1. single-silanol-terminated (101) surface of α-cristobalite SiO2 with a hydroxyl density of 4.9 nm⁻², etch step (*O)2TiF2 + HF(g) + H2O(g) → (*O)TiF3 + *OH + H2O(g) (HF breaking the Ti-O back bond, with H2O as the proton's relay; once the site has reacted with 1 HF; Ti in place of the reacting Si atom; the site also has a dative bond to *OH), 1.63 nm² surface cell: HSE06-D3(BJ)//r2SCAN+rVV10 with a ωB97M-V cluster correction (remark: not checked against measurements; the path runs on past a lower adduct) reaction energy (from the separated reactants to the separated products) -0.38 eV, reaction energy (from the separated reactants to the adsorbed products, before desorption) -0.84 eV, desorption energy of the gaseous product 0.46 eV
2. the reaction SiH2Cl2* → SiH2Cl* + Cl* on Si-terminated CoSi2(111) precovered with 3.6 CO per nm², 1.12 nm² cell: rev-vdW-DF2 (remark: not checked against measurements) reaction energy (each species adsorbed separately) -0.34 eV
3. dissociation of Ir(cyclo[C(CH2)CHCHCHCH])(COD)* into Ir(COD)* and cyclo[C(CH2)CHCHCHCH]* on the Ir(100) surface, cod: 1,5-cyclooctadiene: rev-vdW-DF2 (remark: this method puts whole depositions too far uphill; an adsorbate's ring lies on the surface, and has nearly left its metal) reaction energy (each species adsorbed separately) -0.97 eV
4. HCOOH(ads) → CHOH(ads) + O(ads) on acetylacetonate-covered Ru(10-15) (1.8 ligands/nm²), 1.69 nm² cell, acac: acetylacetonate: rev-vdW-DF2 (remark: not checked against measurements) reaction energy (each species adsorbed separately) -0.65 eV
5. NH3* + I* → NH2* + HI* over Mo(110) at an I precoverage of 6.2 per nm², surface cell area 1.12 nm²: RPBE//rev-vdW-DF2 (remark: not checked against measurements) reaction energy (each species adsorbed separately) 1.63 eV
6. hfac* + N2H4* → Hhfac* + NH2NH* on Rh(100), Hhfac: hexafluoroacetylacetone (enol), hfac: hexafluoroacetylacetonate: optB88-vdW//rev-vdW-DF2 (remark: not checked against measurements) reaction energy (each species adsorbed separately) -0.36 eV
7. reaction Si(CH3)(N(C(CH3)(NCH(CH3)2))(CH(CH3)2))* → SiN(C(CH3)(NCH(CH3)2))(CH(CH3)2)* + CH3* on Co(0001): rev-vdW-DF2 (remark: not checked against measurements) reaction energy (each species adsorbed separately) 0.22 eV
8. Si(100)-(2×1):F with one F on each dimer atom, etch step (*Si)SnF3 + F(g) → *Si• + SnF4(g) (F• breaking the last Sn-Si back bond, from the Sn side; once the site has reacted with 2 F2; Sn in place of the reacting Si atom), 1.18 nm² surface cell: r2SCAN+rVV10 (remark: not checked against measurements) reaction energy (from the separated reactants to the separated products) -2.10 eV
9. LaAlO3 in the amorphous state, reaction Al-O + HCl → Al-Cl + H-O of one molecule with one Al-O bond, 3 typical bonds, averaged: r2SCAN on r2SCAN+rVV10 geometries (remark: the same calculation in r2SCAN+rVV10 missed its lab check on reaction energies; a learned potential made the glass; the search is unsure in glasses with a metal; many such bonds gave no path; at some sites the attacked bond doesn't fully break; at some sites it includes a lasting rearrangement of the glass) reaction energy (from the free gas and the empty glass, negative if favourable) 1.12 eV
10. the reaction cyclo[C(CO)CCHCHCH]* → cyclo[CCCHCHCH]* + CO* on Pt(111): r2SCAN+rVV10//rev-vdW-DF2 (remark: not checked against measurements) reaction energy (each species adsorbed separately) 0.04 eV
11. AlClI(ads) → AlCl(ads) + I(ads) on Al-terminated Ni2Al3(10-11): rev-vdW-DF2 (remark: this method puts whole depositions too far uphill) reaction energy (each species adsorbed separately) -0.55 eV
12. Si0.5Ge0.5(100)-2×1 with one F saturating the dangling bond of each dimer atom, etch step (*Ge)(*Si)GeF2 + H(g) → (*Si)GeHF2 + *Ge• (H• breaking the Ge-Ge back bond; once the site has reacted with 1 F2), at a site with one Ge that starts bonded to F at 1.72, F at 1.78, Si at 2.40 and Ge at 2.43 Å, whose 2.43 Å bond breaks, 1.22 nm² cell: HSE06-D3(BJ)//r2SCAN+rVV10 with a ωB97M-V cluster correction (remark: not checked against measurements; one random arrangement of the alloy) reaction energy (from the separated reactants to the product) -1.05 eV
13. the reaction Al(C2H5)2(hfac)* → Al(C2H5)(hfac)* + C2H5* on Al/Cu-terminated η2-CuAl(001) (axes b < c < a), hfac: hexafluoroacetylacetonate: rev-vdW-DF2 (remark: this method puts whole depositions too far uphill) reaction energy (each species adsorbed separately) -0.71 eV
14. splitting of surface-bound SiCl3N(CH3)2 into surface-bound SiCl2N(CH3)2 and one chlorine adatom on the molybdenum/silicon-terminated (110) face of tetragonal MoSi2: optB88-vdW//rev-vdW-DF2 (remark: not checked against measurements) reaction energy (each species adsorbed separately) -0.72 eV
15. amorphous Ta2O5, reaction Ta-O + HBr → Ta-Br + H-O of one molecule with one Ta-O bond, at one 2.01 Å bond picked for a low transition state, with the attacked Ta bonded to 5 O, and the leaving O to 3 Ta at angles of 100° and 141° to the bond: rev-vdW-DF2 on r2SCAN+rVV10 geometries (remark: the same calculation in r2SCAN+rVV10 missed its lab check on reaction energies; a learned potential made the glass; the search is unsure in glasses with a metal; the attacked bond doesn't fully break) reaction energy (from the free gas and the empty glass, negative if favourable) 0.51 eV
16. reaction Al(CH3)3I* → Al(CH3)2I* + CH3* on Al-terminated D0₂₃-ZrAl3(110): r2SCAN+rVV10//rev-vdW-DF2 (remark: this method puts whole depositions too far uphill; an adsorbate has partly split) reaction energy (each species adsorbed separately) -0.51 eV
17. fragmentation of adsorbed CH3NC(CH3)NCH into CH3NC(CH3)N and CH adspecies on Al-terminated NiAl(100): rev-vdW-DF2 (remark: not checked against measurements) reaction energy (each species adsorbed separately) -1.32 eV
18. reaction between surface-bound Ta(CH3)2(NH)Cl2 and one hydrogen adatom to give Ta(CH3)(NH)Cl2 and CH4, both adsorbed, on the N-terminated (10-11) face of epsilon-phase TaN: r2SCAN+rVV10//rev-vdW-DF2 (remark: this method puts whole depositions too far uphill) reaction energy (each species adsorbed separately) -0.31 eV
19. CH2NH2* dissociating to CH2NH* + H* on Al/Cu-terminated θ-CuAl2(101): optB88-vdW//rev-vdW-DF2 (remark: not checked against measurements) reaction energy (each species adsorbed separately) -0.09 eV
20. elementary step cyclo[C(CH3)(SiI3)CHCHCHCH]* → cyclo[C(CH3)(SiI2)CHCHCHCH]* + I* on Si-terminated HfSi (210), axes b < c < a: r2SCAN+rVV10//rev-vdW-DF2 (remark: not checked against measurements; an adsorbate has partly split) reaction energy (each species adsorbed separately) -1.68 eV
21. C2H5* → C2H4* + H* on Al/Ru-terminated RuAl(110): rev-vdW-DF2 (remark: not checked against measurements) reaction energy (each species adsorbed separately) -0.46 eV
22. splitting of surface-bound SiH2I2 into surface-bound SiHI2 and one hydrogen adatom on the silicon/titanium-terminated (131) face of C54 TiSi2 (a-axis shortest, c-axis longest): RPBE//rev-vdW-DF2 (remark: not checked against measurements; an adsorbate has partly split) reaction energy (each species adsorbed separately) -0.51 eV
23. the reaction SiHI2* → SiHI* + I* on Si/Ti-terminated Ti5Si3(0001): optB88-vdW//rev-vdW-DF2 (remark: not checked against measurements; the program warned about an electronic state) reaction energy (each species adsorbed separately) -1.29 eV